When In4Al2P3Sb3 (P3m1) is calculated with MACE-MPA-0 (machine-learned potential), the enthalpy of formation is -0.18 eV/atom. We ran DFT (PBEsol) on AgCa2Ge (#38) and found that its enthalpy of formation is -0.45 eV/atom.